reaction Co(Me-amd)* + O* → Co(CH3NC(CH3)NCH2)* + OH* on Co(0001), Me-amd: N,N'-dimethylacetamidinate by RPBE//rev-vdW-DF2 (remark: this method puts whole depositions too far uphill) → ΔEr (each adsorbed species calculated separately) -0.17 eV
amorphous Si3N4 with 4.3 NH2 and 4.3 NH per 100 Å² of surface, HfCl4 adsorbed, 1.16 nm² periodic slab model by HSE06-D3(BJ)//r2SCAN+rVV10 (remark: not checked against measurements; one patch of a glass that a learned potential made; the slab has a lower form) → energy of molecular adsorption, with negative values meaning bound -2.35 eV
the aqueous cleavage of the Hf-O bond of Hf(OH)3-OSi(OH)3 (a cluster model of a silicate of Hf) by HF with H3O⁺, 3 further explicit waters, etchant at 1 mol/L, its parts already together, a path on which the metal first binds the new group by ωB97M-V/SMD//B3LYP-D4 (remark: this method missed its lab check; includes the metal's uptake of water; the metal may hold too few waters; forms with a further bridge, which can be much lower, were left out) → relative electronic energy of the product complex (separated reactants set to zero) -195.1 kJ mol⁻¹
chlorine–strontium neutral-atom pair in isolation, lowest unrestricted SCF solution located by scalar-relativistic r2SCAN → expectation value of S² at a separation of 1.8 Å 0.75, expectation value of S² at a separation of 2 Å 0.75, expectation value of S² at a separation of 2.2 Å 0.75
reaction Ti(N(CH3)2)Cl* → TiCl* + N(CH3)2* on Al-terminated Al3Ti(110) by harmonic transition-state theory on r2SCAN+rVV10//rev-vdW-DF2 (remark: the same calculation in rev-vdW-DF2 missed its lab check on barriers; may include the slab's own magnetism; the program warned about an electronic state) → log10 of the forward rate constant in s⁻¹ at 200 °C 2.5, log10 of the forward rate constant in s⁻¹ at 300 °C 4.2, log10 of the forward rate constant in s⁻¹ at 400 °C 5.4
a-InGaZnO4 obtained at a quenching rate of 270 K ps⁻¹, 96 O atoms, quenched, defect-free, sample ID 1 by LAK on r2SCAN geometries (remark: such values missed their lab check; a learned potential made the glass) → average magnitude of the ¹⁷O quadrupole coupling constant C_Q over all O atoms 3.52 MHz, average absolute ¹⁷O NQCC (C_Q) across the 53 sites bonded to 3 metal cations 4.51 MHz, average absolute ¹⁷O NQCC (C_Q) across the 43 sites bonded to 4 metal cations 2.29 MHz
Mo((CH3)3CN)2(N(CH3)2)2 adsorbed on Mo(110) precovered with 4.6 H per nm², periodic surface cell of 1.75 square nanometres by rev-vdW-DF2 → q_ads (Bader) -1.53 e, work function change upon adsorption, ΔΦ -1.27 eV, largest harmonic frequency of the adsorbed species 3068 cm⁻¹
D022 vanadium trialuminide, at the r2SCAN equilibrium geometry by LAK → a-axis ρ₀λ figure of merit in the constant-mean-free-path approximation 120 ×10⁻¹⁶ Ω m², resistivity–mean free path product for transport along c, constant-λ approximation 65.2 ×10⁻¹⁶ Ω m², ρ0λ from the directionally averaged conductivity in the constant-mean-free-path approximation 93.8 ×10⁻¹⁶ Ω m²